Within r²SCAN, the 119Sn Mössbauer spectrum of tetragonal BaPtSiSn₂ in No. 107 is found to have a Sn Mössbauer isomer shift with respect to CaSnO₃ or SnO₂ of 2.15 mm/s, a Sn Mössbauer ΔEQ of -1.50 mm/s, a tin electric field gradient (Vzz) of 17.6 ×10²¹ V/m² and an asymmetry parameter η of the Sn EFG tensor of 0.42.
The 119Sn Mössbauer spectrum of tetragonal AsCa₄Sn in No. 123 was studied in r²SCAN, where its Sn Mössbauer isomer shift with respect to CaSnO₃ or SnO₂ equals 1.75 mm/s, its Sn Mössbauer ΔEQ equals -0.19 mm/s, its tin electric field gradient (Vzz) equals 2.24 ×10²¹ V/m² and its asymmetry parameter η of the Sn EFG tensor equals 0.00.
Within r2SCAN+rVV10, the 119Sn Mössbauer spectrum of monoclinic AgSbSe₃Sn in No. 11 is found to have a Sn Mössbauer isomer shift with respect to CaSnO₃ or SnO₂ of 3.65 mm/s, a Sn Mössbauer ΔEQ of -0.67 mm/s, a tin electric field gradient (Vzz) of 8.06 ×10²¹ V/m² and an asymmetry parameter η of the Sn EFG tensor of 0.03.
Within r²SCAN, the 119Sn Mössbauer spectrum of cubic HfPdRhSn in No. 216 is found to have a Sn Mössbauer isomer shift with respect to CaSnO₃ or SnO₂ of 1.28 mm/s and a Sn Mössbauer ΔEQ of 0.00 mm/s.
Within r2SCAN+rVV10, the 119Sn Mössbauer spectrum of rhombohedral Ag₂Br₆GeSn in No. 146 is found to have a Sn Mössbauer isomer shift with respect to CaSnO₃ or SnO₂ of 3.99 mm/s, a Sn Mössbauer ΔEQ of 0.38 mm/s, a tin electric field gradient (Vzz) of -4.64 ×10²¹ V/m² and an asymmetry parameter η of the Sn EFG tensor of 0.00.
The 119Sn Mössbauer spectrum of triclinic Ag₂Br₆HgSn₂ in No. 2 was studied in r2SCAN+rVV10, where its Sn Mössbauer isomer shift with respect to CaSnO₃ or SnO₂ equals 3.85 mm/s, its Sn Mössbauer ΔEQ equals 0.79 mm/s, its tin electric field gradient (Vzz) equals -9.01 ×10²¹ V/m² and its asymmetry parameter η of the Sn EFG tensor equals 0.57.
Within r²SCAN, the 119Sn Mössbauer spectrum of orthorhombic ScSn₂Y₃ in No. 72 is found to have a Sn Mössbauer isomer shift with respect to CaSnO₃ or SnO₂ of 1.72 mm/s, a Sn Mössbauer ΔEQ of -0.23 mm/s, a tin electric field gradient (Vzz) of 2.70 ×10²¹ V/m² and an asymmetry parameter η of the Sn EFG tensor of 0.22.
Within r²SCAN, the 119Sn Mössbauer spectrum of monoclinic Ga₂SnZn₃ in No. 12 is found to have a Sn Mössbauer isomer shift with respect to CaSnO₃ or SnO₂ of 2.59 mm/s, a Sn Mössbauer ΔEQ of 0.33 mm/s, a tin electric field gradient (Vzz) of -3.88 ×10²¹ V/m² and an asymmetry parameter η of the Sn EFG tensor of 0.32.
The 119Sn Mössbauer spectrum of hexagonal ordered La₅Sn₁.₅Ge₁.₅ in No. 189 was studied in r²SCAN, where its Sn Mössbauer isomer shift with respect to CaSnO₃ or SnO₂ equals 1.89 mm/s, its Sn Mössbauer ΔEQ equals -0.56 mm/s, its tin electric field gradient (Vzz) equals 6.58 ×10²¹ V/m² and its asymmetry parameter η of the Sn EFG tensor equals 0.47.
The 119Sn Mössbauer spectrum of tetragonal Pd₆SnY in No. 123 was studied in r²SCAN, where its Sn Mössbauer isomer shift with respect to CaSnO₃ or SnO₂ equals 1.74 mm/s, its Sn Mössbauer ΔEQ equals 0.18 mm/s, its tin electric field gradient (Vzz) equals -2.16 ×10²¹ V/m² and its asymmetry parameter η of the Sn EFG tensor equals 0.00.
Within r²SCAN, the 119Sn Mössbauer spectrum of hexagonal Ga₃La₃NiSn₂ in No. 189 is found to have a Sn Mössbauer isomer shift with respect to CaSnO₃ or SnO₂ of 2.06 mm/s, a Sn Mössbauer ΔEQ of 1.87 mm/s, a tin electric field gradient (Vzz) of -22.6 ×10²¹ V/m² and an asymmetry parameter η of the Sn EFG tensor of 0.00.
The 119Sn Mössbauer spectrum of tetragonal O₃SnTi in No. 87 was studied in r2SCAN+rVV10, where its Sn Mössbauer isomer shift with respect to CaSnO₃ or SnO₂ equals 3.34 mm/s, its Sn Mössbauer ΔEQ equals 2.14 mm/s, its tin electric field gradient (Vzz) equals -25.3 ×10²¹ V/m² and its asymmetry parameter η of the Sn EFG tensor equals 0.33.
The 119Sn Mössbauer spectrum of ZnCrSnF6 in Cc was studied in r²SCAN, where its Sn Mössbauer isomer shift with respect to CaSnO₃ or SnO₂ equals 3.81 mm/s, its Sn Mössbauer ΔEQ equals 1.45 mm/s, its tin electric field gradient (Vzz) equals -17.5 ×10²¹ V/m² and its asymmetry parameter η of the Sn EFG tensor equals 0.06.
Within r²SCAN, the 119Sn Mössbauer spectrum of cubic BaO₃Sn in No. 221 is found to have a Sn Mössbauer isomer shift with respect to CaSnO₃ or SnO₂ of 0.02 mm/s and a Sn Mössbauer ΔEQ of 0.00 mm/s.
Within r²SCAN, the 119Sn Mössbauer spectrum of rock-salt AsSn is found to have a Sn Mössbauer isomer shift with respect to CaSnO₃ or SnO₂ of 2.53 mm/s and a Sn Mössbauer ΔEQ of 0.00 mm/s.
The 119Sn Mössbauer spectrum of orthorhombic Ca₂PdSn in No. 38 was studied in r²SCAN, where its Sn Mössbauer isomer shift with respect to CaSnO₃ or SnO₂ equals 1.90 mm/s, its Sn Mössbauer ΔEQ equals 0.99 mm/s, its tin electric field gradient (Vzz) equals -11.7 ×10²¹ V/m² and its asymmetry parameter η of the Sn EFG tensor equals 0.38.
The 119Sn Mössbauer spectrum of monoclinic Pd₂SnY in No. 11 was studied in r²SCAN, where its Sn Mössbauer isomer shift with respect to CaSnO₃ or SnO₂ equals 1.56 mm/s, its Sn Mössbauer ΔEQ equals -0.64 mm/s, its tin electric field gradient (Vzz) equals 7.66 ×10²¹ V/m² and its asymmetry parameter η of the Sn EFG tensor equals 0.10.
The 119Sn Mössbauer spectrum of monoclinic PuSe₄SnTl₂ in No. 10 was studied in r2SCAN+rVV10, where its Sn Mössbauer isomer shift with respect to CaSnO₃ or SnO₂ equals 3.41 mm/s, its Sn Mössbauer ΔEQ equals -0.15 mm/s, its tin electric field gradient (Vzz) equals 1.74 ×10²¹ V/m² and its asymmetry parameter η of the Sn EFG tensor equals 0.28.
Within r²SCAN, the 119Sn Mössbauer spectrum of orthorhombic Ir₆SnZn₅ in No. 71 is found to have a Sn Mössbauer isomer shift with respect to CaSnO₃ or SnO₂ of 1.02 mm/s, a Sn Mössbauer ΔEQ of -0.04 mm/s, a tin electric field gradient (Vzz) of 0.49 ×10²¹ V/m² and an asymmetry parameter η of the Sn EFG tensor of 0.33.
The 119Sn Mössbauer spectrum of rhombohedral CaMgPd₄Sn₂ in No. 166 was studied in r²SCAN, where its Sn Mössbauer isomer shift with respect to CaSnO₃ or SnO₂ equals 1.59 mm/s, its Sn Mössbauer ΔEQ equals -0.61 mm/s, its tin electric field gradient (Vzz) equals 7.34 ×10²¹ V/m² and its asymmetry parameter η of the Sn EFG tensor equals 0.00.
Within r2SCAN+rVV10, the 119Sn Mössbauer spectrum of monoclinic PSe₂SnY₄ in No. 10 is found to have a Sn Mössbauer isomer shift with respect to CaSnO₃ or SnO₂ of 1.92 mm/s, a Sn Mössbauer ΔEQ of -0.11 mm/s, a tin electric field gradient (Vzz) of 1.17 ×10²¹ V/m² and an asymmetry parameter η of the Sn EFG tensor of 0.77.
Within r2SCAN+rVV10, the 119Sn Mössbauer spectrum of monoclinic MgNSn in No. 12 is found to have a Sn Mössbauer isomer shift with respect to CaSnO₃ or SnO₂ of 2.62 mm/s, a Sn Mössbauer ΔEQ of 1.81 mm/s, a tin electric field gradient (Vzz) of -21.9 ×10²¹ V/m² and an asymmetry parameter η of the Sn EFG tensor of 0.00.
Within r²SCAN, the 119Sn Mössbauer spectrum of BaAu2SnSi in P4/nmm is found to have a Sn Mössbauer isomer shift with respect to CaSnO₃ or SnO₂ of 2.29 mm/s, a Sn Mössbauer ΔEQ of 1.09 mm/s, a tin electric field gradient (Vzz) of -13.1 ×10²¹ V/m² and an asymmetry parameter η of the Sn EFG tensor of 0.00.
Within r²SCAN, the 119Sn Mössbauer spectrum of tetragonal Sn₂Ti₅W in No. 139 is found to have a Sn Mössbauer isomer shift with respect to CaSnO₃ or SnO₂ of 1.65 mm/s, a Sn Mössbauer ΔEQ of 0.67 mm/s, a tin electric field gradient (Vzz) of -8.06 ×10²¹ V/m² and an asymmetry parameter η of the Sn EFG tensor of 0.00.
Within r²SCAN, the 119Sn Mössbauer spectrum of tetragonal La₂OSc₂Sn₂ in No. 139 is found to have a Sn Mössbauer isomer shift with respect to CaSnO₃ or SnO₂ of 1.80 mm/s, a Sn Mössbauer ΔEQ of -0.07 mm/s, a tin electric field gradient (Vzz) of 0.78 ×10²¹ V/m² and an asymmetry parameter η of the Sn EFG tensor of 0.00.
The 119Sn Mössbauer spectrum of triclinic C₆H₆ClO₂PSn in No. 2 was studied in r2SCAN+rVV10, where its Sn Mössbauer isomer shift with respect to CaSnO₃ or SnO₂ equals 3.30 mm/s, its Sn Mössbauer ΔEQ equals 1.86 mm/s, its tin electric field gradient (Vzz) equals -22.3 ×10²¹ V/m² and its asymmetry parameter η of the Sn EFG tensor equals 0.18.
Within r²SCAN, the 119Sn Mössbauer spectrum of cubic IrPdSnZr in No. 216 is found to have a Sn Mössbauer isomer shift with respect to CaSnO₃ or SnO₂ of 1.31 mm/s and a Sn Mössbauer ΔEQ of 0.00 mm/s.
The 119Sn Mössbauer spectrum of monoclinic In₃SnZn in No. 14 was studied in r²SCAN, where its Sn Mössbauer isomer shift with respect to CaSnO₃ or SnO₂ equals 2.60 mm/s, its Sn Mössbauer ΔEQ equals 0.55 mm/s, its tin electric field gradient (Vzz) equals -6.60 ×10²¹ V/m² and its asymmetry parameter η of the Sn EFG tensor equals 0.10.
The 119Sn Mössbauer spectrum of Au4Al3Sn in Pmm2 was studied in r²SCAN, where its Sn Mössbauer isomer shift with respect to CaSnO₃ or SnO₂ equals 2.22 mm/s, its Sn Mössbauer ΔEQ equals 0.57 mm/s, its tin electric field gradient (Vzz) equals -6.12 ×10²¹ V/m² and its asymmetry parameter η of the Sn EFG tensor equals 0.87.
The 119Sn Mössbauer spectrum of SnCl2F2 in P-1 was studied in r2SCAN+rVV10, where its Sn Mössbauer isomer shift with respect to CaSnO₃ or SnO₂ equals 0.38 mm/s, its Sn Mössbauer ΔEQ equals -1.17 mm/s, its tin electric field gradient (Vzz) equals 12.3 ×10²¹ V/m² and its asymmetry parameter η of the Sn EFG tensor equals 0.96.
Within r²SCAN, the 119Sn Mössbauer spectrum of MgAl2SnO6 in R3 is found to have a Sn Mössbauer isomer shift with respect to CaSnO₃ or SnO₂ of 0.20 mm/s, a Sn Mössbauer ΔEQ of -0.47 mm/s, a tin electric field gradient (Vzz) of 5.67 ×10²¹ V/m² and an asymmetry parameter η of the Sn EFG tensor of 0.00.
Within r2SCAN+rVV10, the 119Sn Mössbauer spectrum of rhombohedral Br₃InSn in No. 148 is found to have a Sn Mössbauer isomer shift with respect to CaSnO₃ or SnO₂ of 3.82 mm/s, a Sn Mössbauer ΔEQ of 0.83 mm/s, a tin electric field gradient (Vzz) of -10.0 ×10²¹ V/m² and an asymmetry parameter η of the Sn EFG tensor of 0.00.